Computed values

r2SCAN gives tetragonal strontium iridium zinc boride SrIr2Zn2B (P4/mmm, no. 123) a Bader partial charge averaged over Sr sites of 1.39 e, a Bader partial charge averaged over Ir sites of -0.71 e, a Bader partial charge averaged over Zn sites of 0.06 e and a Bader partial charge averaged over B sites of -0.08 e. r2SCAN+U predicts that monoclinic LaBiZnFeO6 (Pc, no. 7) has an abs(m_spin) on Fe (SOC) of 3.77 Bohr magnetons.